Simulation summary

compound; space group; system; theory; energy difference ΔE with respect to the unstrained lattice [meV/atom]; uniaxial stress (tension positive) [GPa]
Co2PtPdSi2; P4mm; +2.25% uniaxial strain along [110], other dimensions held; PET-OMat-S (machine-learned potential); 5.384; 5.795